HfZr5N6 (space group P-6m2) by GGA-PBEsol => density of electronic states g(E) within roughly 0.4 eV on either side of the Fermi level 0.267 states/eV per atom
Ti2SeTe3 (space group P21/m) by r²SCAN => density of electronic states g(E) within roughly 0.4 eV on either side of the Fermi level 0.425 states/eV per atom
Co2Al13Cd (space group Amm2) by RPBE => density of electronic states g(E) within roughly 0.4 eV on either side of the Fermi level 0.419 states/eV per atom
MoSiC2 (space group P3m1) by r²SCAN => density of electronic states g(E) within roughly 0.4 eV on either side of the Fermi level 0.405 states/eV per atom
Zr4Al3C6 (space group P63/mmc), uniaxial strain ∥ [0001]: +3% by AM05 => density of electronic states g(E) within roughly 0.4 eV on either side of the Fermi level 0.104 states/eV per atom
TiMo4Cr3N8 (space group P3m1), biaxial ε∥ = -3%, (0001) plane by r²SCAN => density of electronic states g(E) within roughly 0.4 eV on either side of the Fermi level 0.478 states/eV per atom, strain-induced change in total energy 39.48 meV atom⁻¹, average in-plane stress (tensile positive) -23.73 GPa
CuO, atomically thin sheet, cell parameters taken from SnO by GGA-PBE => density of electronic states g(E) within roughly 0.4 eV on either side of the Fermi level 0.445 states/eV per atom
HfTi2V3N6 (space group C2/m), uniaxial strain ∥ [001]: -1% by r²SCAN => density of electronic states g(E) within roughly 0.4 eV on either side of the Fermi level 0.548 states/eV per atom, strain-induced change in total energy 1.691 meV atom⁻¹, uniaxial normal stress (compression negative) -5.442 GPa
InVSe4 (space group P21/c), uniaxial strain ∥ [010]: +0.5% by GGA-PBEsol => density of electronic states g(E) within roughly 0.4 eV on either side of the Fermi level 0.531 states/eV per atom, spin polarization ratio near the Fermi energy 13.85 %, largest on-site spin moment 1.472 μ_B, strain-induced change in total energy 0.181 meV atom⁻¹, uniaxial normal stress (compression negative) 0.577 GPa
Ta4Nb3C7 (space group R3m), +2% biaxial strain in the (0001) plane by vdW-DF-C09 => density of electronic states g(E) within roughly 0.4 eV on either side of the Fermi level 0.336 states/eV per atom
WMo3SeTe7 (space group Pm) by LDA => density of electronic states g(E) within roughly 0.4 eV on either side of the Fermi level 0.354 states/eV per atom
Be2Os (space group P63/mmc) by PW91 => density of electronic states g(E) within roughly 0.4 eV on either side of the Fermi level 0.513 states/eV per atom
TaMo2N3 (space group P63/mmc) by LDA (VWN) => density of electronic states g(E) within roughly 0.4 eV on either side of the Fermi level 0.416 states/eV per atom
Hf2TiN3 (space group P-3m1) by revPBE => density of electronic states g(E) within roughly 0.4 eV on either side of the Fermi level 0.345 states/eV per atom
MoGe2 (space group Pnma) by GGA-PBE => density of electronic states g(E) within roughly 0.4 eV on either side of the Fermi level 0.142 states/eV per atom
W2Re2S4TeSe3 (space group Pm) by r²SCAN+rVV10 => density of electronic states g(E) within roughly 0.4 eV on either side of the Fermi level 0.372 states/eV per atom